{"formula": "NbRh", "case": "(101) film, about 11 Å thick, with V for the outermost Nb", "xc": "N12", "DOS within ~0.2 eV of EF [states/eV per atom]": 1.090, "spin polarization around the Fermi energy [%]": -2.22, "largest single-site spin moment (m_max) [μB]": 0.987}